compound	symmetry	functional	energy of mixing from ZnInAsSe and MgInAsSe in the R3m structure [meV/atom]
rhombohedral MgZn$_{3}$In$_{4}$As$_{4}$Se$_{4}$	R3m	GGA-PBEsol	2.004